Simulation summary

rev-vdW-DF2 run on HfTaSnTe6 in P3m1, -3% uniaxial strain along [1-100] finished: V/N = 29.2 A^3/atom
MACE-MPA-0 (machine-learned potential) run on Zn2SSe in I4_1/amd, tetragonal finished: V/N = 17.9 A^3/atom